- Fe5CuSe6 (space group R-3): PBE magnetic moment per atom 0.82 μ_B/atom
- iron aluminum fluoride (FeAl2F9) (space group P-3m1), -2% biaxial strain in the (0001) plane: PBE magnetic moment per atom 0.42 μ_B/atom
- NaMnVF6 (space group P42nm), +1% biaxial strain in the (001) plane, other dimensions held: HSEsol magnetic moment per atom 0.78 μ_B/atom
- rubidium iron telluride (RbFeTe2) (space group C2/c), +1.5% biaxial strain in the (100) plane, other dimensions held: PBE magnetic moment per atom 0.00 μ_B/atom
- strontium iron oxide (Sr3Fe2O5) (space group Immm), +0.5% biaxial strain in the (001) plane: LDA (remark: doubtful) magnetic moment per atom 0.51 μ_B/atom
- Ti2Cl3I3 (space group Pm), +0.75% uniaxial strain along [010]: PBE+D3(BJ) magnetic moment per atom 0.03 μ_B/atom
- Na2FeP2O7 (space group P-421m): PBE+U magnetic moment per atom 0.00 μ_B/atom
- H12CrAs4Cl2I (space group C2/m): LAK magnetic moment per atom 0.15 μ_B/atom